Computed values

At the DFT-HSE06 level, Rb3YB2O6 (P-3m1) shows a computed min. direct gap of 4.36 eV and a computed electronic band gap E_g with SOC included of 4.36 eV.
According to DFT-r2SCAN, SrCaZr2O6 (Cmmm) has a computed min. direct gap of 3.92 eV.
At the DFT-HSE06 level, Pu3PdCs2O12 (C2/m) shows a computed min. direct gap of 1.37 eV.
According to DFT-HSE06, PtSi3P2 (P1) has a computed min. direct gap of 1.70 eV, a computed electronic band gap E_g with SOC included of 1.00 eV and a computed minimum vertical band gap in the presence of SOC of 1.64 eV.
According to DFT-HSE06, Ti3CaSr2O9 (Fmm2) has a computed min. direct gap of 3.58 eV and a computed electronic band gap E_g with SOC included of 3.58 eV.
At the DFT-HSE06 level, SbTeCl (P3m1) shows a computed min. direct gap of 1.53 eV, a computed electronic band gap E_g with SOC included of 1.22 eV and a computed minimum vertical band gap in the presence of SOC of 1.26 eV.
At the DFT-HSE06 level, Ce4U2O11 (C2) shows a computed min. direct gap of 0.36 eV.
According to DFT-HSE06, UPb2Tl3S6 (C2/m) has a computed min. direct gap of 2.36 eV.